Relaxed structures from a DFT study of Ir(hfac)(CO)2 adsorbed on Ir(111) precovered with 15.5 Zn per nm²

They can include metastable forms and reference structures, such as a clean host or a free molecule. Learned potentials proposed many of the starting structures, and made any amorphous part.

A slab (C7F6HIr151O4Zn25), relaxed in rev-vdW-DF2 with the first 100 atoms held:
194
Lattice="13.643 0 0 -6.8215 11.8152 0 0 0 30" pbc="T T F"
Ir 1.364 0.788 6
Ir 4.093 0.788 6
Ir 6.821 0.788 6
Ir 9.55 0.788 6
Ir 12.279 0.788 6
Ir 0 3.151 6
Ir 2.729 3.151 6
Ir 5.457 3.151 6
Ir 8.186 3.151 6
Ir 10.914 3.151 6
Ir -1.364 5.514 6
Ir 1.364 5.514 6
Ir 4.093 5.514 6
Ir 6.822 5.514 6
Ir 9.55 5.514 6
Ir -2.729 7.877 6
Ir 0 7.877 6
Ir 2.729 7.877 6
Ir 5.457 7.877 6
Ir 8.186 7.877 6
Ir -4.093 10.24 6
Ir -1.364 10.24 6
Ir 1.364 10.24 6
Ir 4.093 10.24 6
Ir 6.822 10.24 6
Ir 0 0 8.228
Ir 2.729 0 8.228
Ir 5.457 0 8.228
Ir 8.186 0 8.228
Ir 10.914 0 8.228
Ir -1.364 2.363 8.228
Ir 1.364 2.363 8.228
Ir 4.093 2.363 8.228
Ir 6.822 2.363 8.228
Ir 9.55 2.363 8.228
Ir -2.729 4.726 8.228
Ir 0 4.726 8.228
Ir 2.729 4.726 8.228
Ir 5.457 4.726 8.228
Ir 8.186 4.726 8.228
Ir -4.093 7.089 8.228
Ir -1.364 7.089 8.228
Ir 1.364 7.089 8.228
Ir 4.093 7.089 8.228
Ir 6.821 7.089 8.228
Ir -5.457 9.452 8.228
Ir -2.729 9.452 8.228
Ir 0 9.452 8.228
Ir 2.729 9.452 8.228
Ir 5.457 9.452 8.228
Ir 0 1.575 10.456
Ir 2.729 1.575 10.456
Ir 5.457 1.575 10.456
Ir 8.186 1.575 10.456
Ir 10.914 1.575 10.456
Ir -1.364 3.938 10.456
Ir 1.364 3.938 10.456
Ir 4.093 3.938 10.456
Ir 6.822 3.938 10.456
Ir 9.55 3.938 10.456
Ir -2.729 6.301 10.456
Ir 0 6.301 10.456
Ir 2.729 6.301 10.456
Ir 5.457 6.301 10.456
Ir 8.186 6.301 10.456
Ir -4.093 8.665 10.456
Ir -1.364 8.665 10.456
Ir 1.364 8.665 10.456
Ir 4.093 8.665 10.456
Ir 6.821 8.665 10.456
Ir -5.457 11.027 10.456
Ir -2.729 11.027 10.456
Ir 0 11.027 10.456
Ir 2.729 11.027 10.456
Ir 5.457 11.027 10.456
Ir 1.364 0.788 12.684
Ir 4.093 0.788 12.684
Ir 6.821 0.788 12.684
Ir 9.55 0.788 12.684
Ir 12.279 0.788 12.684
Ir 0 3.151 12.684
Ir 2.729 3.151 12.684
Ir 5.457 3.151 12.684
Ir 8.186 3.151 12.684
Ir 10.914 3.151 12.684
Ir -1.364 5.514 12.684
Ir 1.364 5.514 12.684
Ir 4.093 5.514 12.684
Ir 6.822 5.514 12.684
Ir 9.55 5.514 12.684
Ir -2.729 7.877 12.684
Ir 0 7.877 12.684
Ir 2.729 7.877 12.684
Ir 5.457 7.877 12.684
Ir 8.186 7.877 12.684
Ir -4.093 10.24 12.684
Ir -1.364 10.24 12.684
Ir 1.364 10.24 12.684
Ir 4.093 10.24 12.684
Ir 6.822 10.24 12.684
Ir 5.461 0.003 14.903
Ir 8.188 0.001 14.901
Ir 10.918 -0.001 14.894
Ir -1.361 2.361 14.897
Ir 1.369 2.361 14.895
Ir 4.099 2.363 14.902
Ir 6.826 2.367 14.915
Ir 9.552 2.367 14.914
Ir 0.006 4.726 14.889
Ir 2.737 4.722 14.901
Ir 5.468 4.721 14.92
Ir 8.187 4.725 14.92
Ir 10.912 4.721 14.914
Ir -1.365 7.086 14.904
Ir 1.366 7.088 14.89
Ir 4.101 7.085 14.902
Ir 6.828 7.083 14.909
Ir 9.551 7.085 14.906
Ir -5.454 9.448 14.904
Ir -2.729 9.448 14.904
Ir 0.005 9.45 14.883
Ir 2.729 9.45 14.882
Ir 5.465 9.446 14.902
Ir -6.817 11.813 14.897
Ir -4.087 11.813 14.897
Ir 0.001 1.577 17.116
Ir 2.724 1.575 17.113
Ir 5.451 1.574 17.131
Ir 8.184 1.564 17.134
Ir 10.92 1.571 17.119
Ir -1.352 3.939 17.107
Ir 1.359 3.94 17.113
Ir 4.086 3.936 17.139
Ir -2.724 6.309 17.132
Ir 0.002 6.301 17.114
Ir 2.716 6.307 17.104
Ir 5.45 6.311 17.136
Ir 8.19 6.31 17.14
Ir -4.09 8.668 17.133
Ir -1.356 8.67 17.107
Ir 1.362 8.666 17.109
Ir 4.079 8.674 17.1
Ir 6.816 8.669 17.134
Ir -5.458 11.034 17.118
Ir -2.732 11.028 17.118
Ir -0.002 11.019 17.108
Ir 2.728 11.02 17.104
Ir 5.456 11.03 17.115
Ir 6.824 3.931 17.181
Ir 9.546 3.938 17.169
Zn 6.808 0.72 19.287
Zn 9.571 0.72 19.279
Zn 1.366 0.792 19.313
Zn 4.079 0.775 19.299
Zn 12.296 0.781 19.303
Zn 8.226 3.035 19.342
Zn 0.014 3.147 19.313
Zn 2.7 3.145 19.298
Zn 10.988 3.137 19.27
Zn -1.32 5.519 19.314
Zn 1.357 5.512 19.312
Zn 4.015 5.543 19.277
Zn 6.685 5.487 19.288
Zn 9.684 5.479 19.314
Zn -2.662 7.918 19.29
Zn 0.016 7.879 19.308
Zn 2.706 7.891 19.308
Zn 5.38 7.934 19.27
Zn 8.186 8.025 19.317
Zn -1.357 10.238 19.311
Zn 1.365 10.226 19.309
Zn 4.086 10.245 19.311
Zn -4.077 10.268 19.318
Zn 6.809 10.275 19.314
Zn 5.417 3.128 19.35
O 8.185 6.279 20.498
O 8.104 3.103 21.588
Ir 6.343 4.274 21.791
C 7.862 5.794 21.868
F 10.481 1.804 22.089
C 9.1 3.753 22.234
F 6.525 7.758 22.211
C 5.337 2.696 22.251
C 4.938 5.361 22.299
C 9.065 5.084 22.417
O 4.817 1.784 22.725
O 4.07 6.01 22.704
C 7.571 7.033 22.703
F 8.638 7.885 22.735
C 10.142 2.862 22.874
H 9.866 5.625 22.923
F 11.277 3.536 23.164
F 9.662 2.343 24.032
F 7.277 6.713 23.982

A slab (C7F6HIr151O4Zn25), relaxed in rev-vdW-DF2 with the first 100 atoms held:
194
Lattice="13.643 0 0 -6.8215 11.8152 0 0 0 30" pbc="T T F"
Ir 1.364 0.788 6
Ir 4.093 0.788 6
Ir 6.821 0.788 6
Ir 9.55 0.788 6
Ir 12.279 0.788 6
Ir 0 3.151 6
Ir 2.729 3.151 6
Ir 5.457 3.151 6
Ir 8.186 3.151 6
Ir 10.914 3.151 6
Ir -1.364 5.514 6
Ir 1.364 5.514 6
Ir 4.093 5.514 6
Ir 6.822 5.514 6
Ir 9.55 5.514 6
Ir -2.729 7.877 6
Ir 0 7.877 6
Ir 2.729 7.877 6
Ir 5.457 7.877 6
Ir 8.186 7.877 6
Ir -4.093 10.24 6
Ir -1.364 10.24 6
Ir 1.364 10.24 6
Ir 4.093 10.24 6
Ir 6.822 10.24 6
Ir 0 0 8.228
Ir 2.729 0 8.228
Ir 5.457 0 8.228
Ir 8.186 0 8.228
Ir 10.914 0 8.228
Ir -1.364 2.363 8.228
Ir 1.364 2.363 8.228
Ir 4.093 2.363 8.228
Ir 6.822 2.363 8.228
Ir 9.55 2.363 8.228
Ir -2.729 4.726 8.228
Ir 0 4.726 8.228
Ir 2.729 4.726 8.228
Ir 5.457 4.726 8.228
Ir 8.186 4.726 8.228
Ir -4.093 7.089 8.228
Ir -1.364 7.089 8.228
Ir 1.364 7.089 8.228
Ir 4.093 7.089 8.228
Ir 6.821 7.089 8.228
Ir -5.457 9.452 8.228
Ir -2.729 9.452 8.228
Ir 0 9.452 8.228
Ir 2.729 9.452 8.228
Ir 5.457 9.452 8.228
Ir 0 1.575 10.456
Ir 2.729 1.575 10.456
Ir 5.457 1.575 10.456
Ir 8.186 1.575 10.456
Ir 10.914 1.575 10.456
Ir -1.364 3.938 10.456
Ir 1.364 3.938 10.456
Ir 4.093 3.938 10.456
Ir 6.822 3.938 10.456
Ir 9.55 3.938 10.456
Ir -2.729 6.301 10.456
Ir 0 6.301 10.456
Ir 2.729 6.301 10.456
Ir 5.457 6.301 10.456
Ir 8.186 6.301 10.456
Ir -4.093 8.665 10.456
Ir -1.364 8.665 10.456
Ir 1.364 8.665 10.456
Ir 4.093 8.665 10.456
Ir 6.821 8.665 10.456
Ir -5.457 11.027 10.456
Ir -2.729 11.027 10.456
Ir 0 11.027 10.456
Ir 2.729 11.027 10.456
Ir 5.457 11.027 10.456
Ir 1.364 0.788 12.684
Ir 4.093 0.788 12.684
Ir 6.821 0.788 12.684
Ir 9.55 0.788 12.684
Ir 12.279 0.788 12.684
Ir 0 3.151 12.684
Ir 2.729 3.151 12.684
Ir 5.457 3.151 12.684
Ir 8.186 3.151 12.684
Ir 10.914 3.151 12.684
Ir -1.364 5.514 12.684
Ir 1.364 5.514 12.684
Ir 4.093 5.514 12.684
Ir 6.822 5.514 12.684
Ir 9.55 5.514 12.684
Ir -2.729 7.877 12.684
Ir 0 7.877 12.684
Ir 2.729 7.877 12.684
Ir 5.457 7.877 12.684
Ir 8.186 7.877 12.684
Ir -4.093 10.24 12.684
Ir -1.364 10.24 12.684
Ir 1.364 10.24 12.684
Ir 4.093 10.24 12.684
Ir 6.822 10.24 12.684
Ir 8.19 0 14.885
Ir -1.361 2.361 14.891
Ir 1.368 2.36 14.896
Ir 4.097 2.36 14.896
Ir 6.826 2.36 14.891
Ir 9.552 2.37 14.91
Ir -2.728 4.732 14.916
Ir 0.002 4.724 14.894
Ir 2.734 4.723 14.896
Ir 5.464 4.725 14.896
Ir 8.192 4.734 14.921
Ir -4.088 7.088 14.938
Ir -1.371 7.084 14.914
Ir 1.369 7.088 14.892
Ir 4.099 7.088 14.89
Ir 6.838 7.085 14.922
Ir -5.447 9.442 14.919
Ir -2.735 9.444 14.918
Ir -0.004 9.449 14.905
Ir 5.464 9.449 14.9
Ir 2.73 9.453 14.882
Ir -6.812 11.808 14.899
Ir -4.089 11.809 14.901
Ir -1.364 11.812 14.903
Ir 4.091 11.814 14.878
Ir -0.003 1.577 17.113
Ir 2.728 1.581 17.113
Ir 5.457 1.58 17.115
Ir 8.181 1.571 17.111
Ir 10.914 1.566 17.104
Ir -1.359 3.924 17.105
Ir 1.367 3.937 17.117
Ir 4.09 3.938 17.118
Ir 6.813 3.929 17.107
Ir 0.018 6.305 17.102
Ir 2.728 6.302 17.114
Ir 5.443 6.298 17.109
Ir -1.353 8.675 17.123
Ir 1.368 8.668 17.108
Ir 4.077 8.67 17.098
Ir 6.798 8.68 17.134
Ir -5.459 11.037 17.13
Ir -2.729 11.037 17.133
Ir 0.007 11.035 17.108
Ir 2.726 11.03 17.105
Ir 5.441 11.04 17.095
Ir 9.547 3.932 17.151
Ir -2.727 6.292 17.199
Ir 8.189 6.288 17.203
Ir -4.095 8.674 17.209
Zn -1.247 5.45 19.227
Zn 1.362 0.817 19.299
Zn 4.11 0.82 19.303
Zn 6.827 0.787 19.313
Zn 9.547 0.774 19.305
Zn 12.269 0.793 19.315
Zn 0.022 3.123 19.309
Zn 2.734 3.149 19.313
Zn 5.45 3.137 19.321
Zn 8.164 3.101 19.295
Zn 10.939 3.075 19.28
Zn 1.402 5.508 19.31
Zn 4.077 5.499 19.312
Zn 6.752 5.452 19.279
Zn -2.61 7.896 19.282
Zn 0.07 7.887 19.294
Zn 2.719 7.881 19.309
Zn 5.359 7.88 19.257
Zn 8.069 7.898 19.254
Zn 1.384 10.248 19.308
Zn 4.075 10.247 19.306
Zn -4.073 10.317 19.346
Zn -1.299 10.278 19.28
Zn 6.746 10.325 19.26
Zn 9.588 5.407 19.418
O -3.217 7.492 21.181
O 7.826 8.246 21.3
C 9.889 6.189 21.43
F -1.473 5.493 21.791
Ir -4.077 9.253 21.871
C 8.594 6.132 22.109
C 7.68 7.125 22.074
F 5.319 7.414 22.234
C -2.745 5.441 22.293
F 10.572 4.131 22.43
C -2.472 9.954 22.48
C -4.987 10.742 22.496
H 8.383 5.251 22.717
C 6.453 7.151 22.946
O -1.493 10.384 22.91
O -5.552 11.648 22.934
F -2.655 5.962 23.547
F 6.261 5.981 23.593
F 6.545 8.135 23.882

A slab (C7F6HIr151O4Zn25), relaxed in rev-vdW-DF2 with the first 100 atoms held:
194
Lattice="13.643 0 0 -6.8215 11.8152 0 0 0 30" pbc="T T F"
Ir 1.364 0.788 6
Ir 4.093 0.788 6
Ir 6.821 0.788 6
Ir 9.55 0.788 6
Ir 12.279 0.788 6
Ir 0 3.151 6
Ir 2.729 3.151 6
Ir 5.457 3.151 6
Ir 8.186 3.151 6
Ir 10.914 3.151 6
Ir -1.364 5.514 6
Ir 1.364 5.514 6
Ir 4.093 5.514 6
Ir 6.822 5.514 6
Ir 9.55 5.514 6
Ir -2.729 7.877 6
Ir 0 7.877 6
Ir 2.729 7.877 6
Ir 5.457 7.877 6
Ir 8.186 7.877 6
Ir -4.093 10.24 6
Ir -1.364 10.24 6
Ir 1.364 10.24 6
Ir 4.093 10.24 6
Ir 6.822 10.24 6
Ir 0 0 8.228
Ir 2.729 0 8.228
Ir 5.457 0 8.228
Ir 8.186 0 8.228
Ir 10.914 0 8.228
Ir -1.364 2.363 8.228
Ir 1.364 2.363 8.228
Ir 4.093 2.363 8.228
Ir 6.822 2.363 8.228
Ir 9.55 2.363 8.228
Ir -2.729 4.726 8.228
Ir 0 4.726 8.228
Ir 2.729 4.726 8.228
Ir 5.457 4.726 8.228
Ir 8.186 4.726 8.228
Ir -4.093 7.089 8.228
Ir -1.364 7.089 8.228
Ir 1.364 7.089 8.228
Ir 4.093 7.089 8.228
Ir 6.821 7.089 8.228
Ir -5.457 9.452 8.228
Ir -2.729 9.452 8.228
Ir 0 9.452 8.228
Ir 2.729 9.452 8.228
Ir 5.457 9.452 8.228
Ir 0 1.575 10.456
Ir 2.729 1.575 10.456
Ir 5.457 1.575 10.456
Ir 8.186 1.575 10.456
Ir 10.914 1.575 10.456
Ir -1.364 3.938 10.456
Ir 1.364 3.938 10.456
Ir 4.093 3.938 10.456
Ir 6.822 3.938 10.456
Ir 9.55 3.938 10.456
Ir -2.729 6.301 10.456
Ir 0 6.301 10.456
Ir 2.729 6.301 10.456
Ir 5.457 6.301 10.456
Ir 8.186 6.301 10.456
Ir -4.093 8.665 10.456
Ir -1.364 8.665 10.456
Ir 1.364 8.665 10.456
Ir 4.093 8.665 10.456
Ir 6.821 8.665 10.456
Ir -5.457 11.027 10.456
Ir -2.729 11.027 10.456
Ir 0 11.027 10.456
Ir 2.729 11.027 10.456
Ir 5.457 11.027 10.456
Ir 1.364 0.788 12.684
Ir 4.093 0.788 12.684
Ir 6.821 0.788 12.684
Ir 9.55 0.788 12.684
Ir 12.279 0.788 12.684
Ir 0 3.151 12.684
Ir 2.729 3.151 12.684
Ir 5.457 3.151 12.684
Ir 8.186 3.151 12.684
Ir 10.914 3.151 12.684
Ir -1.364 5.514 12.684
Ir 1.364 5.514 12.684
Ir 4.093 5.514 12.684
Ir 6.822 5.514 12.684
Ir 9.55 5.514 12.684
Ir -2.729 7.877 12.684
Ir 0 7.877 12.684
Ir 2.729 7.877 12.684
Ir 5.457 7.877 12.684
Ir 8.186 7.877 12.684
Ir -4.093 10.24 12.684
Ir -1.364 10.24 12.684
Ir 1.364 10.24 12.684
Ir 4.093 10.24 12.684
Ir 6.822 10.24 12.684
Ir 0.003 0.006 14.924
Ir 2.728 0.003 14.908
Ir 10.923 0.005 14.914
Ir -1.354 2.355 14.933
Ir 1.359 2.354 14.928
Ir 4.088 2.356 14.91
Ir 6.824 2.364 14.883
Ir 9.561 2.359 14.91
Ir -2.719 4.718 14.91
Ir 0.002 4.716 14.913
Ir 2.725 4.719 14.905
Ir 5.464 4.726 14.883
Ir 8.194 4.724 14.896
Ir -4.089 7.086 14.889
Ir -1.361 7.086 14.893
Ir 1.369 7.087 14.892
Ir 4.097 7.085 14.884
Ir 6.825 7.084 14.883
Ir -2.726 9.449 14.895
Ir 2.732 9.45 14.894
Ir -5.454 9.461 14.914
Ir 0.002 9.451 14.897
Ir 5.462 9.455 14.905
Ir -1.362 11.813 14.894
Ir 1.37 11.813 14.895
Ir 5.464 1.576 17.106
Ir 8.169 1.578 17.098
Ir 1.371 3.949 17.141
Ir 6.819 3.941 17.105
Ir 9.542 3.945 17.126
Ir 4.112 3.95 17.094
Ir -2.733 6.311 17.111
Ir 0.001 6.316 17.104
Ir 2.73 6.309 17.107
Ir 5.459 6.303 17.105
Ir 8.183 6.306 17.108
Ir 6.822 8.649 17.104
Ir -4.091 8.66 17.116
Ir -1.366 8.666 17.118
Ir 1.361 8.664 17.115
Ir 4.088 8.651 17.102
Ir -2.723 11.022 17.11
Ir -0.004 11.028 17.119
Ir 2.716 11.021 17.11
Ir 5.455 11.007 17.134
Ir 0.002 1.571 17.236
Ir 2.731 1.571 17.165
Ir 10.895 1.585 17.172
Ir -1.376 3.949 17.158
Ir -5.452 11.027 17.157
Zn 2.831 3.221 19.229
Zn 12.193 0.692 19.252
Zn 4.161 0.765 19.278
Zn 6.808 0.786 19.32
Zn 9.433 0.762 19.263
Zn 5.486 3.158 19.3
Zn 8.153 3.16 19.291
Zn 10.848 3.208 19.346
Zn 0.022 3.261 19.286
Zn 4.119 5.539 19.302
Zn 6.823 5.516 19.304
Zn 9.526 5.547 19.297
Zn -1.367 5.592 19.278
Zn 1.386 5.577 19.292
Zn -2.73 7.882 19.317
Zn 0.002 7.894 19.314
Zn 2.725 7.864 19.31
Zn 5.462 7.853 19.304
Zn 8.19 7.864 19.312
Zn -4.065 10.202 19.299
Zn -1.359 10.229 19.315
Zn 1.347 10.225 19.315
Zn 4.042 10.152 19.262
Zn 6.833 10.151 19.277
Zn 1.444 0.767 19.418
O 0.074 2.557 21.195
O 11.749 0.692 21.291
C 0.921 1.428 21.437
F 2.692 3.031 21.785
Ir 11.757 2.701 21.868
C 12.635 0.004 22.08
C 0.311 0.287 22.119
F 4.388 9.915 22.235
C 2.087 1.911 22.291
F 3.045 0.959 22.419
C 10.01 2.664 22.485
C -1.683 4.438 22.483
H -5.861 11.476 22.733
O 8.941 2.629 22.919
O -1.561 5.501 22.914
C 5.162 10.781 22.953
F 1.696 2.256 23.548
F 6.067 10.044 23.632
F 4.332 11.364 23.86

A slab (C7F6HIr151O4Zn25), relaxed in rev-vdW-DF2 with the first 100 atoms held:
194
Lattice="13.643 0 0 -6.8215 11.8152 0 0 0 30" pbc="T T F"
Ir 1.364 0.788 6
Ir 4.093 0.788 6
Ir 6.821 0.788 6
Ir 9.55 0.788 6
Ir 12.279 0.788 6
Ir 0 3.151 6
Ir 2.729 3.151 6
Ir 5.457 3.151 6
Ir 8.186 3.151 6
Ir 10.914 3.151 6
Ir -1.364 5.514 6
Ir 1.364 5.514 6
Ir 4.093 5.514 6
Ir 6.822 5.514 6
Ir 9.55 5.514 6
Ir -2.729 7.877 6
Ir 0 7.877 6
Ir 2.729 7.877 6
Ir 5.457 7.877 6
Ir 8.186 7.877 6
Ir -4.093 10.24 6
Ir -1.364 10.24 6
Ir 1.364 10.24 6
Ir 4.093 10.24 6
Ir 6.822 10.24 6
Ir 0 0 8.228
Ir 2.729 0 8.228
Ir 5.457 0 8.228
Ir 8.186 0 8.228
Ir 10.914 0 8.228
Ir -1.364 2.363 8.228
Ir 1.364 2.363 8.228
Ir 4.093 2.363 8.228
Ir 6.822 2.363 8.228
Ir 9.55 2.363 8.228
Ir -2.729 4.726 8.228
Ir 0 4.726 8.228
Ir 2.729 4.726 8.228
Ir 5.457 4.726 8.228
Ir 8.186 4.726 8.228
Ir -4.093 7.089 8.228
Ir -1.364 7.089 8.228
Ir 1.364 7.089 8.228
Ir 4.093 7.089 8.228
Ir 6.821 7.089 8.228
Ir -5.457 9.452 8.228
Ir -2.729 9.452 8.228
Ir 0 9.452 8.228
Ir 2.729 9.452 8.228
Ir 5.457 9.452 8.228
Ir 0 1.575 10.456
Ir 2.729 1.575 10.456
Ir 5.457 1.575 10.456
Ir 8.186 1.575 10.456
Ir 10.914 1.575 10.456
Ir -1.364 3.938 10.456
Ir 1.364 3.938 10.456
Ir 4.093 3.938 10.456
Ir 6.822 3.938 10.456
Ir 9.55 3.938 10.456
Ir -2.729 6.301 10.456
Ir 0 6.301 10.456
Ir 2.729 6.301 10.456
Ir 5.457 6.301 10.456
Ir 8.186 6.301 10.456
Ir -4.093 8.665 10.456
Ir -1.364 8.665 10.456
Ir 1.364 8.665 10.456
Ir 4.093 8.665 10.456
Ir 6.821 8.665 10.456
Ir -5.457 11.027 10.456
Ir -2.729 11.027 10.456
Ir 0 11.027 10.456
Ir 2.729 11.027 10.456
Ir 5.457 11.027 10.456
Ir 1.364 0.788 12.684
Ir 4.093 0.788 12.684
Ir 6.821 0.788 12.684
Ir 9.55 0.788 12.684
Ir 12.279 0.788 12.684
Ir 0 3.151 12.684
Ir 2.729 3.151 12.684
Ir 5.457 3.151 12.684
Ir 8.186 3.151 12.684
Ir 10.914 3.151 12.684
Ir -1.364 5.514 12.684
Ir 1.364 5.514 12.684
Ir 4.093 5.514 12.684
Ir 6.822 5.514 12.684
Ir 9.55 5.514 12.684
Ir -2.729 7.877 12.684
Ir 0 7.877 12.684
Ir 2.729 7.877 12.684
Ir 5.457 7.877 12.684
Ir 8.186 7.877 12.684
Ir -4.093 10.24 12.684
Ir -1.364 10.24 12.684
Ir 1.364 10.24 12.684
Ir 4.093 10.24 12.684
Ir 6.822 10.24 12.684
Ir 0.001 0 14.934
Ir 5.462 -0.001 14.893
Ir -1.355 2.352 14.918
Ir 1.364 2.357 14.91
Ir 4.088 2.355 14.91
Ir 6.826 2.359 14.894
Ir 9.556 2.358 14.903
Ir -2.725 4.723 14.893
Ir 0.003 4.722 14.896
Ir 2.732 4.723 14.894
Ir 5.459 4.721 14.881
Ir 8.185 4.724 14.885
Ir -4.089 7.086 14.89
Ir -1.36 7.088 14.896
Ir 1.368 7.087 14.895
Ir 4.095 7.091 14.901
Ir 6.823 7.084 14.89
Ir -5.454 9.46 14.91
Ir -2.724 9.451 14.895
Ir 0.005 9.451 14.897
Ir 2.736 9.457 14.909
Ir 5.461 9.462 14.916
Ir -4.093 11.811 14.909
Ir 1.374 11.811 14.909
Ir 4.105 11.811 14.921
Ir 2.731 1.574 17.148
Ir 5.458 1.575 17.116
Ir 8.177 1.579 17.127
Ir 10.887 1.592 17.131
Ir 4.097 3.942 17.107
Ir 6.814 3.94 17.106
Ir -1.373 3.954 17.104
Ir 1.372 3.95 17.106
Ir 9.536 3.951 17.099
Ir -2.731 6.305 17.116
Ir -0.002 6.307 17.119
Ir 2.725 6.302 17.113
Ir 5.456 6.29 17.104
Ir 8.185 6.299 17.107
Ir 6.826 8.641 17.097
Ir -4.086 8.655 17.108
Ir -1.365 8.665 17.119
Ir 1.358 8.662 17.114
Ir 4.088 8.655 17.13
Ir -2.719 11.025 17.11
Ir -0.005 11.028 17.118
Ir 0.023 1.59 17.184
Ir -5.445 11.03 17.169
Ir 2.721 11.031 17.155
Ir 5.46 11.012 17.206
Zn 12.203 0.845 19.178
Zn 4.12 0.782 19.304
Zn 6.807 0.791 19.31
Zn 5.452 3.15 19.308
Zn 2.759 3.176 19.281
Zn 8.143 3.181 19.295
Zn -0.002 3.286 19.257
Zn 10.85 3.261 19.259
Zn -1.372 5.548 19.319
Zn 1.376 5.538 19.315
Zn 4.092 5.503 19.306
Zn 6.817 5.499 19.308
Zn 9.532 5.532 19.312
Zn 5.468 7.8 19.261
Zn 8.218 7.827 19.305
Zn -2.713 7.867 19.314
Zn -0.001 7.88 19.312
Zn 2.707 7.852 19.304
Zn 6.902 10.094 19.259
Zn -4.02 10.194 19.283
Zn -1.351 10.238 19.319
Zn 1.338 10.231 19.304
Zn 4.049 10.165 19.329
Zn 1.407 0.769 19.414
Zn 9.488 0.836 19.359
O 12.771 1.378 21.029
C 0.342 0.705 21.355
O 4.629 10.773 21.388
Ir 10.879 0.914 21.842
C 7.002 11.142 21.814
C 5.85 10.409 21.851
F 1.262 2.812 22.041
F 5.011 8.179 22.096
H -5.76 10.685 22.271
C 1.092 1.512 22.406
C 10.558 2.654 22.403
C 9.276 0.354 22.583
F 2.321 0.988 22.645
C 5.814 9.123 22.657
O 10.371 3.706 22.838
F 7.039 8.572 22.818
O 8.296 0.005 23.08
F 0.431 1.546 23.6
F 5.307 9.366 23.894
